Formula & Space group & Theory & Modulus of rigidity (G) [GPa] & E [GPa] \\
\hline
Nb2Te & P21/m & r2SCAN+D4 & 36 & 94 \\